DFT results

## VW4Si10 (space group #69)
DFT-HSE06 results
remark: doubtful: it includes the strain energy of another functional's geometry
ΔEf: -0.39 eV atom⁻¹

## BaAu2GaGe (space group #129)
DFT-PBEsol results
ΔEf: -0.58 eV atom⁻¹

## cadmium metastannate (CdSnO3) (space group #11)
SCAN results
remark: doubtful: it includes the strain energy of another functional's geometry
ΔEf: -1.58 eV atom⁻¹

## Mg4HfZr3Ni8 (space group #139)
DFT-r2SCAN results
ΔEf: -0.25 eV atom⁻¹

## Ca3MgIn4 (space group #123)
DFT-r2SCAN results
ΔEf: -0.47 eV atom⁻¹

## Ti5WCo4 (space group #123)
DFT-r2SCAN results
ΔEf: -0.22 eV atom⁻¹

## HfZr2TiN4 (space group #187)
r²SCAN+SOC results
remark: doubtful: it includes the strain energy of another functional's geometry
ΔEf: -1.83 eV atom⁻¹

## MgLa2Co2 (space group P4/mbm)
rVV10 results
remark: doubtful: it includes the strain energy of another functional's geometry
ΔEf: -0.06 eV atom⁻¹